Computed values

1. gaseous Mo(CO)(PMe3), name: carbonyl(trimethylphosphine)molybdenum: ωB97M-V//ωB97X-D3(BJ) (remark: not checked against measurements) vertical IP 5.90 eV, IE_ad 5.29 eV
2. amorphous InGaZnO_x (In/Ga/Zn molar ratio 1/2/1), O atom (bonded to 1 In and 2 Ga; 2.51 Å from the defect) at an O vacancy holding one H (charge +1; as H on metal; the missing O was bonded to 1 In, 1 Ga and 1 Zn; nearest metals Ga at 1.8 Å, In at 2.1 Å, Zn at 2.5 Å, Ga at 2.8 Å and Zn at 3.4 Å): DFT (r2SCAN) (remark: not checked against measurements; a learned potential made the glass; without the cell's charged background, about 0.2 eV higher per unit of positive charge; with the core hole its sign may differ) O 1s BE shift (initial state only) vs. mean O BE of the defect-free film 0.03 eV, change in the atom's initial-state O 1s binding energy on introducing the defect 0.13 eV